Calculated properties

[Mg(C₄H₄O₆)(H₂O)₅] in water, octahedral, singlet, ligand bound by 1 carboxyl O, protonated at alcohol O ×2; ligand, in any protonation state: L-tartrate | B3LYP-D4/C-PCM with no outer waters | bond length r(Mg–O) to the ligand's carboxyl group: 2.055 angstrom | r_min(Mg–O_water): 2.085 angstrom | longest Mg–OH2 bond length: 2.104 angstrom